Task: estimate the r2SCAN result for an excess sulfur atom in a-Ti42Si8N50 (mean over cells, at the highest saddle of the easiest endless path) (remark: a learned potential made the glass).
Answer: d_min(S–host) 2.19 Å and coordination number of S 5